Simulation summary

Pd3BiTe (space group P2/m); r2SCAN; volume: 21.8 Å^3/atom
intermetallic MnPd3Pt4 (space group I4/mmm); r2SCAN; volume: 15.0 Å^3/atom
A15 IrMo3; r2SCAN; volume: 15.3 Å^3/atom
intermetallic V2MoNi (space group P4/mmm); r2SCAN; volume: 13.2 Å^3/atom
rubidium titanium bromide (RbTi2Br8) (space group P-1); r2SCAN+U+rVV10; volume: 34.0 Å^3/atom
cobalt silicide (Co4Si) (space group P-1); r2SCAN; volume: 10.6 Å^3/atom
Tl4As (space group P4/nbm); r2SCAN+rVV10; volume: 29.6 Å^3/atom
CuAl2Br8 (space group C2/m); r2SCAN+U+rVV10; volume: 30.3 Å^3/atom
hafnium vanadium sulfide (Hf2VS4) (space group C2/m); r2SCAN; volume: 18.6 Å^3/atom
intermetallic LaMg4Pd2 (space group Cmmm); r2SCAN; volume: 21.9 Å^3/atom
intermetallic Ir5ZnGa4 (space group P4/mmm); r2SCAN; volume: 13.8 Å^3/atom
CsPaTeO6 (space group Imma); r2SCAN; volume: 17.8 Å^3/atom
silver tricyanomethanide (space group Ima2); r2SCAN+rVV10; volume: 14.8 Å^3/atom
calcium tin sulfide (Ca2SnS4) (space group Pbam); r2SCAN; volume: 22.9 Å^3/atom
PdTl2As2Se6 (space group P-3); r2SCAN+rVV10; volume: 26.0 Å^3/atom
francium rubidium oxide (FrRbO2) (space group C2/c); r2SCAN+rVV10; volume: 24.6 Å^3/atom
intermetallic CoNi6Pt5 (space group Immm); r2SCAN; volume: 12.8 Å^3/atom
GaSiP3 (space group Pnma); r2SCAN; volume: 18.2 Å^3/atom
Cs3GeCl6 (space group P21/c); r2SCAN+rVV10; volume: 34.7 Å^3/atom
cadmium vanadium bromide (CdVBr4) (space group C2/m); r2SCAN+U+rVV10; volume: 27.3 Å^3/atom
Cs3BeBr5 (space group I4/mcm); r2SCAN+rVV10; volume: 36.2 Å^3/atom
intermetallic Sc2RhPtIn4 (space group Amm2); r2SCAN; volume: 20.4 Å^3/atom
intermetallic Cr5Ga (space group Cmmm); r2SCAN; volume: 13.2 Å^3/atom
intermetallic Mg2PdGa (space group P21/m); r2SCAN; volume: 17.7 Å^3/atom